First-principles data

Compound  Space group  Functional  ρ<sub>calc</sub> [g/cm³]  Energy relative to competing phases [meV per atom]  Cohesive energy [eV atom⁻¹]
Cs2VO3F  Cm  r2SCAN+rVV10  4.34  69  4.90